Simulation summary

* (10-1)-oriented Zr6C5O surface (space group C2/m, No. 12): r²SCAN WF 3.12 eV
* La3BiSe3 (space group R3c, No. 161): r2SCAN+rVV10 shear modulus μ 34 GPa, Young's modulus 86 GPa
* Pb3Ti2O7 (space group Cmc21, No. 36): HSE06+D3 calculated E_g (direct) 3.46 eV, calculated band-gap energy (incl. SOC) 3.15 eV, theoretical density 8.65 g cm⁻³, energy above the lowest-energy combination of other phases 42 meV atom⁻¹
* Al15Ti8IrO40 (space group P1, No. 1): HSE calculated band-gap energy (incl. SOC) 2.20 eV, theoretical density 4.10 g cm⁻³, energy above the lowest-energy combination of other phases 46 meV atom⁻¹